First-principles data

r2SCAN run on Ti2AlN in P63/mmc, MAX-phase structure, in shear on (10-10) along [-12-10], other stresses relaxed finished: distance between the Al-Al neighbours that the load stretches most (at 0% shear strain) = 2.976 Å, distance between the Al-Al neighbours that the load stretches most (at 1.4% shear strain) = 2.995 Å, distance between the Al-Al neighbours that the load stretches most (at 3.5% shear strain) = 3.024 Å, distance between the Al-Al neighbours that the load stretches most (at 7% shear strain) = 3.078 Å, distance between the Al-Al neighbours that the load stretches most (at 10.5% shear strain) = 3.139 Å, distance between the Al-Al neighbours that the load stretches most (at 14% shear strain) = 3.202 Å
r2SCAN run on PtAl2 (platinum dialuminide) in Fm-3m, no. 225, fluorite, sheared on the (110) plane in the [1-10] direction, all other stresses relaxed to zero (remark: past the first instability in r2SCAN) finished: distance between the Al-Al neighbours that the load stretches most (at 14% shear strain) = 3.186 Å, distance between the Al-Al neighbours that the load stretches most (at 17.5% shear strain) = 3.252 Å, distance between the Al-Al neighbours that the load stretches most (at 21% shear strain) = 3.317 Å, distance between the Al-Al neighbours that the load stretches most (at 24.5% shear strain) = 3.382 Å, distance between the Al-Al neighbours that the load stretches most (at 28% shear strain) = 3.446 Å, distance between the Al-Al neighbours that the load stretches most (at 31.5% shear strain) = 3.511 Å